DFT results

| Formula | System | Theory | Remark | Trap energy ET − EV for the +1/0 transition, with EV of 4H-SiC [eV] |
|---|---|---|---|---|
| O vacancy near the interface of SiO2 on 4H-SiC, polar (0001)/(000-1) faces | in a-SiO2 4.0 Å from interface 1, the Si-face 4H-SiC(0001)/a-SiO2 interface, site bound to 2 Si | r2SCAN meta-GGA | one site in one model; one charge is only metastable; the same calculation in HSE06 missed its lab check | -0.58 |